Computed values

formula; symmetry; theory; mean net atomic charge of Yb from Bader analysis [e]; mean net atomic charge of Y from Bader analysis [e]; mean net atomic charge of Ge from Bader analysis [e]; mean net atomic charge of O from Bader analysis [e]
Ge2 O7 Y1 Yb1; C2; DFT (r2SCAN); 2.22; 2.31; 2.51; -1.36